Computed values

At the r2SCAN+rVV10 level, an Al atom (in C2H6Al; bonded to 2 C, and to 2 O of the surface) of the adsorbed product of the step AlMe3 → AlMe2* + Me* on bare (10-10) facet of hexagonal wurtzite ZnO (coverage 0.75 per nm²) (remark: the product may have lower forms) shows a shortest bond length Al-C of 1.95 Å, a longest bond length Al-C of 2.07 Å, a shortest bond length Al-O (to the surface) of 1.83 Å, a longest bond length Al-O (to the surface) of 1.84 Å and a height above the adsorbate-free surface's top heavy atom of 1.2 Å.